First-principles data

## perovskite strontium hafnium sulfide, (100) face, terminated by 2 S, with Sr beneath
r2SCAN results
outer atoms move out from slab middle (S): -0.15 Å

## BaSrNiCu [R3m]
r2SCAN+rVV10 results
nearest neighbours (Ni–Cu): 2.44 Å
nearest neighbours (Sr–Cu): 3.11 Å
nearest neighbours (Ba–Ni): 3.20 Å

## karrooite (magnesium dititanate), magnesium self-interstitial
r2SCAN with HSE06 band edges results
remark: further charges may be stable
zero phonon line (hole capture at charge +1): 3.99 eV
relaxation energy (hole capture at charge +1): 0.60 eV
mean phonon energy (hole capture at charge +1): 82 meV
lower bound on the Huang Rhys factor (hole capture at charge +1): 7.3
classical barrier to nonradiative capture (hole capture at charge +1): 4.81 eV
emission peak if radiative (hole capture at charge +1): 3.39 eV

## Ti2Cu [I4/mmm]
r2SCAN results
nearest neighbours (Ti–Cu): 2.69 Å

## Sb2F7 [P21/m], (011) surface, ending in 2 F over F
r2SCAN+rVV10 results
filled surface states above valence top: 0.32 eV
empty surface states below conduction bottom: 0.18 eV
tensile surface stress averaged over directions: 0.0 N/m

## MgHg3Te4 [Pmn21], (010) face, MgHgTe2-terminated, with Hg2Te2 beneath, from the bulk band edges
HSE06 results
ionization energy: 5.47 eV

## Be2Ge2AsP3 [C2], Sb on Ge's site
r2SCAN with HSE06 band edges results
zero phonon line (hole capture at charge 0): 1.31 eV
relaxation energy (hole capture at charge 0): 0.22 eV
mean phonon energy (hole capture at charge 0): 35 meV
lower bound on the Huang Rhys factor (hole capture at charge 0): 6.1
classical barrier to nonradiative capture (hole capture at charge 0): 1.39 eV
emission peak if radiative (hole capture at charge 0): 1.10 eV

## Ag2InBSe4 [I-4], (110) face, Se-terminated, with AgIn beneath, from the bulk band edges
r2SCAN results
ionization energy: 5.51 eV